## ordered In0.5Ga1.5O3 (R32)
SevenNet-l3i5 (machine-learned potential) results
volume: 10.9 Å³/atom